Simulation summary

| Crystal | Space group | Case | Functional | Remark | Result |
|---|---|---|---|---|---|
| polar Pca2₁ phase of Hf₀.₅Zr₀.₅O₂ with 6.25 cat.% Ce | - | (111) film, -1% biaxial strain, Hf₁₅Zr₁₅Ce₂O₆₄ SQS cell, homogeneous polarization switching via the tetragonal phase | DFT-PBEsol | the same calculation in r2SCAN+rVV10 missed its lab check; real films switch at far lower fields | forward intrinsic coercive field (maximum-slope estimate from the switching path) 10.5 MV/cm; theoretical intrinsic coercivity from the steepest slope of the polarization-reversal path, backward 11.2 MV/cm |
| gas-phase reaction V(NtBu)Me3 → V(NtBu)Me2 + Me | - | - | CCSD(T)//PBE0-D3(BJ) | - | bond dissociation enthalpy, ΔH_298 251.4 kJ/mol |
| Ti(OiPr)4 adsorbed on bare Ir(111) | - | molecular adsorption, coverage 0.63 nm⁻² | r2SCAN+rVV10 | - | slab deformation energy 0.28 eV; molecular deformation energy on adsorption 0.68 eV; interaction energy of the strained adsorbate and surface in the distortion/interaction analysis -3.64 eV; dispersion component of the adsorption energy from the nonlocal correlation functional -1.51 eV |
| monoclinic HfO2 | P21/c | Mg on Hf's site next to N on O's site, charge +2, spin 1/2, on the O site with 3 Hf at a mean 2.08 Å, about C1 symmetry, nucleus: O with 1 N at 1.36 Å and 2 Hf at 2.15 to 2.26 Å, 1.36 Å from the atom with the most spin | DD-PBE0 on HSE06 geometries | - | isotropic hyperfine parameter a for ¹⁷O -10.9 MHz; A_dip(¹⁷O) (A∥ = A_iso + 2A_dip) -23.8 MHz; oxygen-17 quadrupole coupling constant (QCC) -11.7 MHz; spin density integrated over the atom's Voronoi cell 0.131 electrons |
| amorphous indium gallium zinc oxide with an atomic ratio of In:Ga:Zn = 3:1:1 | - | O atom (bonded to 3 In at 2.05 to 2.21 Å), undefected host, quenched structure no. 1 | DFT (r2SCAN) | such values missed their lab check; a learned potential made the glass | electric quadrupole coupling constant C_Q of the O-17 nucleus 3.84 MHz; η (EFG) 0.20 |
| 4H-SiC(0001̄), otherwise H-terminated | - | reaction SiCl2(g) + CH3* → CH2(SiHCl2)* (insertion in a surface bond) at a surface C atom, with an H-terminated C neighbour, 0.98 nm² supercell | transition-state theory on ωB97M-V//r2SCAN+rVV10 with a CCSD(T) cluster correction | not checked against measurements | log10 of the reaction rate per free site in s⁻¹ from the gas at 1 Torr and 1100 °C -4.3; log10 of the reaction rate per free site in s⁻¹ from the gas at 1 Torr and 1350 °C -3.2; log10 of the reaction rate per free site in s⁻¹ from the gas at 1 Torr and 1600 °C -2.4 |
| gas-phase reaction BCl2(NiPr2) → BHCl2 + iPrN=CMe2 | - | - | transition-state theory on ωB97M-V//PBE0-D3(BJ) | not checked against measurements | common logarithm of the unimolecular rate coefficient in the high-pressure limit (s⁻¹), 200 °C -9.3; common logarithm of the unimolecular rate coefficient in the high-pressure limit (s⁻¹), 300 °C -5.3; common logarithm of the unimolecular rate coefficient in the high-pressure limit (s⁻¹), 400 °C -2.5 |
| amorphous indium gallium zinc oxide with an atomic ratio of In:Ga:Zn = 3:1:2 | - | In atom (neighbours O at 2.08, 2.09, 2.18, 2.39 and 2.53 Å; nearest metal Zn at 3.24 Å; 1.98 Å from the defect) with the most spin in its sphere at an O vacancy (charge +1; the missing O was bonded to 3 In; nearest metals In at 2.0 Å, In at 2.0 Å, In at 2.2 Å, Ga at 3.5 Å and Zn at 3.7 Å) | HSE06 on r2SCAN geometries | a learned potential made the glass; this form is never the stable one in HSE06 | s-projected atomic spin population (PAW sphere) 0.069 electrons; p contribution to the atom's net spin in its projector augmented-wave (PAW) sphere 0.052 electrons; d-projected spin population within the atomic PAW sphere 0.006 electrons |
| gas-phase ligand exchange via proton transfer AlCl₃ + (CH₃)₃CNH₂ → Al((CH₃)₃CNH)Cl₂ + HCl | - | - | collision-limit rate theory on r2SCAN-D4//ωB97X-D3(BJ) | the same calculation in ωB97M-V missed its lab check on rates; no saddle was found, and the real rate may be far lower; the pair may be trapped as a complex | upper limit to log₁₀ k at 100 °C (high-pressure limit, k in cm³ molecule⁻¹ s⁻¹) -18.2; upper limit to log₁₀ k at 200 °C (high-pressure limit, k in cm³ molecule⁻¹ s⁻¹) -16.6; upper limit to log₁₀ k at 300 °C (high-pressure limit, k in cm³ molecule⁻¹ s⁻¹) -15.5; upper limit to log₁₀ k at 400 °C (high-pressure limit, k in cm³ molecule⁻¹ s⁻¹) -14.8 |
| H-terminated Ge(100)-(2×1) (one H per dimer atom) | - | etch step (*Ge)2(*GeH)GeH + H2O(g) + NH3(g) → (*Ge)2(*GeH)Ge(OH) + H2(g) + NH3(g) (H2O replacing H, with NH3 as the proton's relay), supercell cross-section 1.28 nm² | HSE06-D3(BJ)//r2SCAN+rVV10 with a CCSD(T) cluster correction | r2SCAN+rVV10 missed its lab check on barriers | reaction barrier measured from the adsorbed initial state 1.84 eV; energy of the transition state with respect to the infinitely separated reactants 1.21 eV; reverse activation energy relative to the adsorbed products 1.57 eV; overall activation energy (maximum energy rise from any state to any later state, desorption included) 1.84 eV |
| gas-phase reaction TiI₄ + H₂O₂ → Ti(OOH)I₃ + HI | - | - | PBE0-D3(BJ)//ωB97X-D3(BJ) | the same calculation in ωB97M-V missed its lab check on transition metals' reaction enthalpies | molar reaction enthalpy Δ_rH at T = 298 K -8.9 kJ/mol |
| gas-phase reaction AsH2(NCO) → AsH + HNCO | - | - | PBE0-D3(BJ) | - | absolute value of the TS imaginary frequency 1031 cm^-1; breaking As-H bond length in the transition state 1.751 Å; breaking As-N bond length in the transition state 2.050 Å; interatomic distance between nitrogen and hydrogen in the transition state, for the bond that forms 1.212 Å |
| amorphous Si3N4 with 4.3 NH2 and 4.3 NH per nm² | - | reaction N-H* + Ru(tmm)(CO)3 → N-Ru(CO)3(tmm·H)* (Ru(tmm)(CO)3 = tricarbonyl(trimethylenemethane)ruthenium) at a full inhibitor layer of pivalic acid (bound by tBuCOOH + NH2* → C5H9O2* + NH3; 3.4 per nm²), less one molecule per cell,, 1.16 nm² cell | HSE06-D3(BJ)//r2SCAN+rVV10 | not checked against measurements; from a constrained structure, not a true saddle; its edge-sharing tetrahedra may be unusually reactive; one patch of a glass that a learned potential made; the slab has a lower form | energy of the transition state with respect to the separated reactants 1.51 eV; energy barrier with respect to the adsorbed state 2.23 eV; change in transition-state energy on inhibition, inhibited minus uninhibited, most favourable site on each surface 1.16 eV |
| H₃O⁺-assisted cleavage of the Zr–O bond by HF in water for the ZrF₃-OZr(OH)₃ cluster model of ZrO₂ | - | 3 extra explicit H2O, [etchant] = 1 M (pre-associated), not the lowest path found, metal first coordinates the incoming group | ωB97M-V/C-PCM//B3LYP-D4 | this method missed its lab check; the metal has fewer neighbors than in many solids, so may react far more easily than its film; the metal may hold too few waters; ωB97M-V's barriers on metals are below measured ones; forms with a further bridge, which can be much lower, were left out | ΔG‡(25 °C, largest rise from reactants or any earlier minimum) 66.4 kJ/mol |
| amorphous In-Ga-Zn oxide (In:Ga:Zn = 1:1:4) | - | In atom (neighbours O at 2.07, 2.08, 2.10, 2.15 and 2.19 Å; nearest metal Ga at 2.86 Å; 2.41 Å from the defect) at an O vacancy (charge +1; the missing O was bonded to 1 In and 3 Zn; nearest metals Zn at 1.7 Å, Zn at 1.7 Å, Zn at 1.9 Å, In at 2.4 Å and Ga at 3.6 Å) | LAK on r2SCAN geometries | not checked against measurements; a learned potential made the glass; the isotropic part lacks core polarization; this form is never the stable one in HSE06 | isotropic part of the ¹¹⁵In hyperfine tensor -63.4 MHz; principal value of A(¹¹⁵In) with the smallest magnitude -58.7 MHz; A_mid(¹¹⁵In) (hyperfine principal value of intermediate magnitude) -65.4 MHz; ¹¹⁵In hyperfine interaction along the principal axis of strongest coupling -66.2 MHz |
| InGaZnO₄ with an amorphous structure | - | Zn atom (bonded to 4 O at 1.89 to 2.22 Å), undefected host, quenched structure no. 8 | DFT (r2SCAN) | such values missed their lab check; a learned potential made the glass | ⁶⁷Zn quadrupole coupling constant (C_Q) 37.4 MHz; η (EFG) 0.50 |
| arsenic–mercury neutral-atom pair in isolation | - | ΔE = E_pair − ΣE_atom, lowest electronic state identified | scalar-relativistic ωB97M-V | not checked against measurements | pair interaction energy at an interatomic distance of 1.4 Å 36.25 eV; pair interaction energy at an interatomic distance of 1.5 Å 23.40 eV; pair interaction energy at an interatomic distance of 1.6 Å 15.07 eV; pair interaction energy at an interatomic distance of 1.8 Å 6.128 eV; pair interaction energy at an interatomic distance of 2 Å 2.424 eV; pair interaction energy at an interatomic distance of 2.2 Å 1.024 eV |
| adsorbate-free Cu(111) | - | surface Cu atom (bonded to 9 Cu, and to O of the adsorbate; 0.1 Å above the adsorbate-free surface's top heavy atom) beside reacted SOCl2 (split into OS (on Cu) and 2 × Cl (on Cu)), surface coverage 1.14 nm⁻² | r2SCAN+rVV10 | other products may be lower | shortest Cu-Cu bond distance 2.47 Å; longest Cu–Cu bond length 2.66 Å; substrate–adsorbate bond distance d(Cu–O) 1.94 Å |
| the aqueous cleavage of the Si-N bond of Si(NH2)3-NHBH2 (a cluster model of SiBN) by acid hydrolysis with H3O⁺ | - | 3 further explicit waters, etchant at 1 mol/L, associative path | ωB97M-V/SMD//B3LYP-D4 | this method missed its lab check; probably overstates the barrier, as another protonated group would leave first; ωB97M-V's Si-N barriers are far below those from measured etch rates | ΔG‡(25 °C, largest rise from reactants or any earlier minimum) 121.7 kJ/mol; log₁₀(k_TST/s⁻¹) per bond (25 °C, [etchant] = 1 M) -8.5; decimal logarithm of the second-order Eyring rate coefficient per bond in dm³ mol⁻¹ s⁻¹ at 25 °C and infinite dilution 9.5 |
| bixbyite-type Y₂O₃(111) with 1.5 HCl per nm² adsorbed on the clean surface | - | 1.94 nm^2 surface supercell | r2SCAN+rVV10 | - | E_v of the slab's upper half relative to E_vac -6.17 eV; E_LUMO − E_vac for the upper half of the slab -1.71 eV |
| CH3C(O)2CHC(CH3)O adsorbed on Ru(10-11) | - | - | rev-vdW-DF2 | this method missed its lab check | formation energy (gas-phase references: CH₄, H₂O, H₂) 3.27 eV |
| Ru/W(110) (single adatom) | - | - | transition-state theory on RPBE with r2SCAN+rVV10's prefactor | the same calculation in r2SCAN+rVV10 missed its lab check on barriers | hopping rate per path in the easiest direction at 25 °C 0.031 s⁻¹; hopping rate per path in the easiest direction at 100 °C 18 s⁻¹; hopping rate per path in the easiest direction at 250 °C 26000 s⁻¹; hopping rate per path in the easiest direction at 400 °C 1.4e+06 s⁻¹ |
| Mo on S's site beside a vacancy of S in the same plane in free-standing monolayer 2H-MoS2 | - | - | rev-vdW-DF2 | not checked against measurements | E^f[X⁰] with bcc Mo and α-S as reference states 7.57 eV; formation energy of the neutral defect under Mo-rich conditions 4.90 eV; formation energy of the neutral defect under S-rich conditions 10.25 eV |
| gaseous tert-butylhydrazine (tBuNHNH2) | - | N atom (bonded to 2 H and N), in the isolated-molecule limit | RPBE ΔSCF on r2SCAN+rVV10 geometries | - | nitrogen 1s ionisation energy referred to the vacuum level and calibrated against one measured line 405.36 eV; N 1s chemical shift referenced to the nitrogen atom bonded to 3 H in the free NH₃ molecule -0.16 eV |
| amorphous indium gallium zinc oxide with an atomic ratio of In:Ga:Zn = 1:3:2 | - | O atom (bonded to 1 In, 1 Ga and 1 Zn; 2.63 Å from the defect) at an O vacancy holding one H (charge -1; as H on metal; the missing O was bonded to 1 In, 1 Ga and 2 Zn; nearest metals Zn at 1.4 Å, Ga at 1.6 Å, Zn at 2.3 Å, In at 2.4 Å and Ga at 3.4 Å) | HSE06 on r2SCAN geometries | such values missed their lab check; a learned potential made the glass; it may ionize in a larger cell; metals trap two of the electrons, and in HSE06 such forms are almost never as stable as charge +1 | electric quadrupole coupling constant C_Q of the O-17 nucleus 5.73 MHz |
| single Zn adatom on suspended monolayer 1H (trigonal prismatic) MoS₂ with one Mo site occupied by Re | - | - | r2SCAN+rVV10 | this method missed its lab check | depth of the deepest binding site below the free-atom energy (positive if bound) 0.18 eV; energy at the top of the pass-through barrier, relative to the atom far from the sheet 3.88 eV; most favourable site energy per Zn atom relative to bulk Zn 1.51 eV; energy relative to bulk Zn at the transition state for passing through 5.56 eV; lowest-energy-site energy with respect to an adatom on the pristine monolayer 0.01 eV; saddle-point energy for permeation through the sheet, relative to an adatom on the pristine sheet 4.07 eV |
| θ-Al2O3 | C2/m | Mg migration by the interstitial mechanism, path: the lowest for long-range travel along one line, charge +2 | DFT-PBEsol | a rival form or path lies close; not checked against measurements | activation volume for migration (positive when the barrier increases with pressure) 1.7 Å³; biaxial strain sensitivity of the activation energy for migration, (001) plane, tension positive -72 meV/%; strain derivative of the migration barrier for uniaxial stress along [100] (tensile strain positive) -13 meV/% |
| TS of Si(CH₃)₃(OCH₃) + B(OH)(OSiH₃)₂ → Si(CH₃)₃(OB(OSiH₃)₂) + CH₃OH (gas phase) | - | singlet path; second reactant: a molecular model of boron's hydroxyl; surface modeled: silica | ωB97X-D3(BJ) | - | Si···O separation in the bond undergoing cleavage 1.88 Å; Si–O Mayer BO (bond being broken) 0.69; H···O separation in the bond undergoing cleavage 1.45 Å; H–O Mayer BO (bond being broken) 0.17; Si-O distance (forming bond) 2.08 Å; Mayer bond order of the forming Si-O bond 0.48 |
| amorphous SiO₂ surface with an OH density of 4.1 nm⁻² | - | reaction O-[C4H12NSi]* + Ru(EtCp)(dmpd) → O-Ru(EtCp)* + [C4H12NSi]dmpd (Ru(EtCp)(dmpd) = (2,4-dimethylpentadienyl)(ethylcyclopentadienyl)ruthenium) at a full inhibitor layer of bis(dimethylamino)dimethylsilane (bound by SiMe2(NMe2)2 + H* → SiC4H12N* + C2H7N; 2.1 per nm²), less one molecule per cell,, simulation cell cross-section 1.45 nm² | ωB97M-V//r2SCAN+rVV10 | not checked against measurements; from a constrained structure, not a true saddle; one patch of a glass that a learned potential made; the reference layer relaxed to a lower form; the slab has a lower form | energy of the transition state with respect to the separated reactants 2.85 eV; energy barrier with respect to the adsorbed state 3.85 eV |
| Hf₆NiSb₂ | #189 | r²SCAN geometry | r2SCAN+SOC | - | specific Sharvin conductance, (0001) plane 0.760 ×10¹⁵ S/m²; specific Sharvin conductance, (101̄0) plane 0.133 ×10¹⁵ S/m²; specific Sharvin conductance, (112̄0) plane 0.134 ×10¹⁵ S/m²; specific Sharvin conductance, (101̄1) plane 0.671 ×10¹⁵ S/m² |
| one Al adatom on bare c-TaN(100) (distorted) | - | - | transition-state theory on r2SCAN+rVV10 with rev-vdW-DF2's prefactor | this method missed its lab check on barriers; the slab's magnetism may be an artefact; a soft, vacancy-free slab, unlike the real crystal | hopping rate per path in the second easiest direction at 25 °C 0.060 s⁻¹; hopping rate per path in the second easiest direction at 100 °C 36 s⁻¹; hopping rate per path in the second easiest direction at 250 °C 52000 s⁻¹; hopping rate per path in the second easiest direction at 400 °C 2.9e+06 s⁻¹ |
| first transition state in the aqueous cleavage of the Si-O bond of Si(OSiH3)2(OH)-OSiH3 (a cluster model of SiO2) by two HF | - | 3 further explicit waters, etchant at 1 mol/L, its parts already together, associative path; at this point: Si-F forms | B3LYP-D4/C-PCM | - | d(Si–O) for the bond to the leaving group 1.695 Å; imaginary frequency magnitude 129 cm^-1; Si-F distance (forming bond) 2.084 Å; bond angle between the attacking and departing groups 176 deg |